Calculated properties

Formula	Symmetry	System	Theory	Remark	Result
monoclinic ordered Ge1.5Si1.5N4	Pm	-	PET-OMat-S (machine-learned potential)	-	volume per atom 12 Å³/atom
rhombohedral InBPAs	R3m	-	revPBE+D3	-	electronic DOS in a window of about ±0.2 eV centered on the Fermi energy 0.216 states/eV per atom; average band velocity magnitude at E_F 4.027 10⁵ m/s
tetragonal Sr2SnTiO6	P4/mmm	input structure in space group P4/mmm	PBEsol	-	lattice parameter along the a axis 3.989 angstrom; c-axis length 7.943 angstrom; D_calc 5.752 g/cm3; avg. NN distance r_NN 2.123 angstrom; shortest interatomic distance involving Sn 1.994 angstrom
trigonal TaTiC	P3m1	-	PBEsol	doubtful	unscreened plasma frequency along c 4.418 eV